formula & space group & case & functional & V/N [A^3/atom] \\
\hline
tetragonal AlSc$_{2}$YN$_{4}$ & I4/mmm & 6 GPa & r2SCAN+D3(BJ)-ATM & 11.2 \\